Formula; Symmetry; Functional; Electron effective mass m* [m0]
Cl6 W1; P-3m1, trigonal; r2SCAN+rVV10; 1.30
Br6 Er1 Ge1 Rb1; P312, trigonal; r2SCAN+rVV10; 1.30
Al2 O12 P3 Rb3; Cmc2_1, orthorhombic; r2SCAN; 0.52
K3Ac3NpS8; R-3m; r2SCAN+rVV10; 5.60
Ba2 Nb1 O6 Tm1; Fm-3m, cubic; r2SCAN; 0.78
monazite-type CaSeO4; P2_1/c, monoclinic; r2SCAN; 0.58
Ni(H2PO2)2·6H2O; C2/c, monoclinic; r2SCAN+rVV10; 3.70
Ge1 Pt1 Se4; C2/m, monoclinic; r2SCAN+rVV10; 0.66
C15H12N4O4S; P-1, triclinic; r2SCAN+rVV10; 47.00
Cl8 Cs6 V1; Fm-3m, cubic; r2SCAN+U+rVV10; 0.60
O14 P5 Pr1; P2_1/c, monoclinic; r2SCAN; 0.59
FrRa2Nb3O10; P4/mmm; r2SCAN; 0.46
Br8 I1 Rb2; P-1, triclinic; r2SCAN+rVV10; 8.30
Ag2 F6 Zr1; C2/c, monoclinic; r2SCAN; 0.60
Hf1 Na2 O12 Te3; R-3m, rhombohedral; r2SCAN; 0.44
CmHI2; R3m; r2SCAN+rVV10; 42.00